Computed values

Q: What does LDA give for Ni3Ca2P (space group R-3m)?
A: The calculated energy gap is 0.00 eV.

Q: What does PBEsol give for Y3PdNiCuSi3 (space group P-6) (+1.2% biaxial strain in the (0001) plane)?
A: The calculated energy gap is 0.00 eV.

Q: What does PBEsol give for Sc5As4S (space group I4/mmm)?
A: The calculated energy gap is 0.00 eV.

Q: What does PBEsol+DMFT give for Ti2MnPd2CoAl2 (space group P-4m2)?
A: The calculated energy gap is 0.00 eV.

Task: estimate the r²SCAN result for MgBeGe2P4 (space group I-4).
Answer: calculated energy gap 1.49 eV

Task: estimate the HSE12s result for NiInSb (space group F-43m).
Answer: calculated energy gap 0.00 eV

Task: estimate the PBEsol result for MnFe2PdPt2 (space group P4mm) (on the lattice of MnFe2PdNi2).
Answer: calculated energy gap 0.00 eV

Task: estimate the PBEsol+DMFT result for VGaCu2S4 (space group I-4).
Answer: calculated energy gap 0.73 eV

Task: estimate the HSE06 result for Mn2SiGe (space group P21) (under biaxial strain of -0.8% in the (001) plane).
Answer: calculated energy gap 0.00 eV

Task: estimate the r²SCAN result for orthorhombic beryllium silicon nitride (space group Pna21) (-0.8% axial strain in the [010] direction).
Answer: calculated energy gap 5.77 eV

Task: estimate the HSE06 result for Ni4Co3Fe8Mn (space group P4mm).
Answer: calculated energy gap 0.00 eV

Task: estimate the MN15 result for CdPb5Se3S3 (space group P4/mmm) (remark: doubtful).
Answer: calculated energy gap 1.89 eV

Q: What does AM05 give for sodium hexafluoroaluminate (space group I4/mmm) (10 GPa)?
A: The calculated energy gap is 5.78 eV.

Task: estimate the N12 result for CoFe3Nb2 (space group P63/mmc).
Answer: calculated energy gap 0.00 eV

Task: estimate the HISS result for CsCl-type AlPd.
Answer: calculated energy gap 0.00 eV

Q: What does HSE06 give for SnSiO4 (space group P312) (under biaxial strain of +3% in the (0001) plane)?
A: The calculated energy gap is 3.84 eV.

Task: estimate the B1WC result for Bi2Sb2STe5 (space group P2/m) (under biaxial strain of +1.5% in the (001) plane).
Answer: calculated energy gap 0.51 eV

Task: estimate the HSE06+D3(BJ) result for SnPt2S2Se4 (space group P-3m1).
Answer: calculated energy gap 0.30 eV

Q: What does PBEsol give for rokühnite (H4FeO2Cl2) (-1.5% axial strain in the [001] direction) (remark: doubtful)?
A: The calculated energy gap is 0.00 eV.

Q: What does PBEsol+DMFT give for W3TiC2N2 (space group P3m1) (lattice fixed to that of CrW3C2N2)?
A: The calculated energy gap is 0.00 eV.

Q: What does MS2 give for SbNO (space group I212121) (-1.5% uniaxial strain along [001])?
A: The calculated energy gap is 1.68 eV.

Q: What does MGGAC give for PtYb (space group Pm-3m) (under biaxial strain of +1.2% in the (111) plane) (remark: 4f levels left out)?
A: The calculated energy gap is 0.00 eV.

Q: What does DD-PBE0 give for C16H12O2S9 (space group P-1)?
A: The calculated energy gap is 2.70 eV.

Q: What does HSE06 give for Al3CuAs2Te2 (space group P-4m2)?
A: The calculated energy gap is 1.62 eV.

Q: What does rVV10 give for C18H14O2S2 (space group P-1)?
A: The calculated energy gap is 0.77 eV.

Q: What does WC give for 2H-silver aluminate (+2.4% shear, axes [11-20] and [1-100])?
A: The calculated energy gap is 1.48 eV.
When unstrained AgAlO2 (orthorhombic β, Pna21) is measured, the band gap is 2.95 eV.

Q: What does HSE06 give for HfNbSe2Te2 (space group C2/m) (+0.5% biaxial strain in the (100) plane)?
A: The calculated energy gap is 0.00 eV.

Q: What does HSE06 give for Sn2CdMgPb2Se6 (space group C2) (under biaxial strain of -1.5% in the (010) plane)?
A: The calculated energy gap is 0.48 eV.

Task: estimate the r²SCAN result for cubic RbCdCl3 (space group Pm-3m).
Answer: calculated energy gap 2.51 eV

Q: What does PBEsol give for NiCo7Nb3Ti (space group R3m)?
A: The calculated energy gap is 0.00 eV.

Task: estimate the PBEsol result for In2CaSb (space group P4/mmm) (3 GPa).
Answer: calculated energy gap 0.00 eV

Q: What does SCAN give for AlPt2Ti (space group P4/mmm) (under biaxial strain of -2% in the (001) plane)?
A: The calculated energy gap is 0.00 eV.